According to r2SCAN + Landauer transport, N at the Σ3 (111)[1-10] symmetric tilt grain boundary (coherent twin) in fcc Cu (interstitial, 6.02 solute atoms per nm²) (remark: this method missed its lab check on pure metals' clean boundaries; may not be converged) has a ΔγGB (specific resistance change from the clean GB) of 0.937 fΩ m², a RA of 0.962 fΩ m², an electron reflection coefficient R (mean) of 51.8 % and a Landauer conductance per unit area of 0.5384 ×10¹⁵ S/m². At the RPBE//rev-vdW-DF2 level, the elementary step CH3OH* + F* → CH3O* + HF* on Ir(111) (remark: not checked against measurements) shows a surface reaction energy ΔE, each adsorbate in its own cell of 0.21 eV. According to harmonic transition-state theory on r2SCAN+rVV10//rev-vdW-DF2, the H-transfer step from adsorbed CH3CHNHCH3 to the Ru(0001) surface, CH3CHNHCH3* → CH3CNHCH3* + H* (remark: the same calculation in rev-vdW-DF2 missed its lab check on barriers) has a log10 k_fwd (s⁻¹) at 200 °C of 10.8, a log10 k_fwd (s⁻¹) at 300 °C of 11.2, a log10 k_fwd (s⁻¹) at 400 °C of 11.5 and a base-10 logarithm of the per-site reverse rate constant in s⁻¹ at 300 °C and unit coverages of 7.5. At the HSE06 on r2SCAN geometries level, an O atom (bonded to 4 In; 2.64 Å from the defect) at interstitial H (charge -1; as H on metal; nearest metals In at 1.8 Å, Ga at 2.1 Å, Ga at 2.6 Å, Ga at 2.8 Å and Ga at 2.8 Å) in non-crystalline InGaZnO4 formed by cooling at 3 kelvin per picosecond (remark: such values missed their lab check; a learned potential made the glass; usually not the lowest form at this charge; includes a lasting rearrangement of the glass) shows a nuclear quadrupole coupling constant C_Q of ¹⁷O of 3.44 MHz.